First-principles data

## trigonal CsLiAg4Bi2 in P3m1, trigonal
MACE-MPA-0 (machine-learned potential) results
formation energy: -0.11 eV/atom

## orthorhombic Ti5SnGa2O2 in Amm2, orthorhombic
r2SCAN results
formation energy: -1.23 eV/atom

## Ti7Co in Im-3m
PET-OMat-S (machine-learned potential) results
formation energy: 0.02 eV/atom

## monoclinic SrRh2SiGe in Cm, monoclinic
r2SCAN results
formation energy: -0.92 eV/atom